Simulation summary

La5Ag4Cd [No. 123], +2% biaxial strain in the (001) plane by HSE06 → computed band gap 0.00 eV
CsBiH [No. 12] by HSE06 → computed band gap 0.54 eV
In5N4P [I-4m2] by PBEsol → computed band gap 0.00 eV
Ba2InBi5 [No. 107], -3.6% uniaxial strain along [110] by HSE03+SOC → computed band gap 0.00 eV
Zr2TiS6 [No. 162] by HSE06 → computed band gap 1.34 eV
FeIr3 [No. 221], +2.25% uniaxial strain along [110] by OFR2 → computed band gap 0.00 eV
cobalt distannide [No. 140], -1.5% uniaxial strain along [001] by optB88-vdW → computed band gap 0.00 eV
Hf3Zr2TiAu6 [No. 35] by MVS → computed band gap 0.00 eV